DFT results

DFT (PBE) gives LuPO4 [Cmcm] a volumetric mass density of 5.57 g/cm^3, a ΔE vs. competing phases of 68 meV atom⁻¹ and a cohesive energy of the solid of 6.25 eV atom⁻¹. In experiments on LuPO4 (I41/amd), the density is 6.5 g/cm³ (single crystal, Ce-activated).
r2SCAN meta-GGA gives Lu2SeF4 [P4/mbm] a calculated direct band gap of 3.87 eV.
DFT (PBE) gives BeNiB [No. 216] a volumetric mass density of 4.94 g/cm^3, a ΔE vs. competing phases of 212 meV atom⁻¹, a cohesive energy of the solid of 5.01 eV atom⁻¹ and a D(E_F) of 0.46 per eV per atom.
r²SCAN+rVV10 predicts that AlZn2CuSe4 [No. 82] has a bulk modulus B_0 of 71 GPa.
PBEsol+DMFT at 600 K, paramagnetic predicts that Cr3O5 [C2/c] (double counting: following, kelvin: 600) has a gap in the paramagnetic DMFT spectral function of 0.0 eV, a largest long-time local moment (z component, paramagnetic DMFT) of 2.7 μ_B and a largest instantaneous local magnetic moment along one axis from DMFT of 2.94 μ_B.
r²SCAN+rVV10 gives Sn2Hf5Te3Se9 [No. 8] a volumetric mass density of 6.95 g/cm^3, a ΔE vs. competing phases of 35 meV atom⁻¹ and a cohesive energy of the solid of 5.00 eV atom⁻¹.
PBEsol+DMFT at 1200 K with a fixed double counting gives Cu3Au-type Ni3Mn (double counting: fixed, kelvin: 1200) a spectral weight on magnetic ions normalised to the total at the poorer edge of the DMFT energy gap, assigned 0 if there is no gap or a broad band sets it of 0.0 %.
r²SCAN+rVV10 predicts that CoVO(PO4) [C2/c] has a maximum spin polarization of the current over all directions of 0.0 %, a largest altermagnetic splitting between spin-up and spin-down bands of 0.00 eV, an average altermagnetic spin splitting of 0.000 eV and an E(lowest non-altermagnetic order) − E(lowest altermagnetic order) of -13.1 meV per magnetic atom.
r2SCAN meta-GGA gives dichromium pentafluoride [No. 2] a calculated VBM–CBM gap of 0.18 eV.
r²SCAN+rVV10 predicts that NiK2Br3Cl [No. 71] has a magnetization M of 0.00 Bohr magnetons per atom.
r²SCAN+U+V (U and V by linear response) predicts that MnCdS2 [No. 156] (element: Mn) has an energy gap at the r²SCAN+U+V level of 2.29 eV. When Mn0.5Cd0.5S (alloy) is measured, the optical gap is 2.24 eV (powder, direct-gap plot, (αhν)^2, diffuse reflectance Tauc plot).
r²SCAN+U gives Ni2CuO3 [No. 12] a volumetric mass density of 6.74 g/cm^3.